Computed values

An O atom (bonded to 1 In, 1 Ga and 2 Zn at 1.86 to 2.34 Å) in amorphous InGaZnO4 with a low mass density of 5.24 g cm⁻³ (quenched sample no. 5, free of defects) was studied in HSE06 on r²SCAN geometries (remark: such values missed their lab check; a learned potential made the glass), where its ¹⁷O NMR quadrupolar coupling parameter C_Q equals 4.10 MHz.
perovskite SrTiO3 with 3 Sr replaced by Ca in a supercell of 8 formula units (one quasi-random atomic arrangement, vanishing stress tensor, symmetry Pm, pseudo-cubic axes a, b, c from shortest to longest) was studied in r²SCAN+rVV10 (remark: this method missed its lab check; the perovskite cell's tilts and polarity may come from its cation order; the cell is polar, so this may be a frozen ferroelectric's response; omits the quantum motion that keeps real SrTiO3 non-polar), where its soft-mode wavenumber along a equals 64 1/cm, its frequency of the soft mode polarized along b equals 80 1/cm, its soft-mode frequency ωs in the c direction equals 157 1/cm, its soft-mode fraction of the ionic dielectric constant along a equals 0.85, its proportion of the ionic dielectric response along b arising from the soft phonon equals 0.24 and its fractional soft-mode contribution to ε_ion along c equals 0.10.
Within transition-state theory on r²SCAN+rVV10, one Xe atom in amorphous SiOCN network in which 11% of the atoms are hydrogen (simulation cell Si40O40N18C10H14) (at the limiting constriction of one cell, ringed by 9 Si, 6 N and 3 O atoms, centre 1.75 Å from the nearest atom of the unperturbed matrix, nearest contact Xe–H at 2.48 Å) (remark: not checked against measurements; the glass is a bond-switching model; uncertain by an order of magnitude or more; a real film may be far more permeable) is found to have a log10 permeability coefficient (mol m⁻¹ s⁻¹ Pa⁻¹) for that cell at 200 °C, dilute gas of -40.3 and a log10 permeability coefficient (mol m⁻¹ s⁻¹ Pa⁻¹) for that cell at 400 °C, dilute gas of -32.7.
Within LAK, tetragonal PdO (P42/mmc, No. 131) (r2SCAN-relaxed structure) (remark: it has a gap, or nearly one, in some functional, so may be no metal) is found to have a vF (Fermi-surface average) of 2.17 ×10⁵ m/s.